Calculated properties

Within HISS, orthorhombic YNi₃Al₂ (space group Cmmm) is found to have a calculated energy gap of 0.00 eV.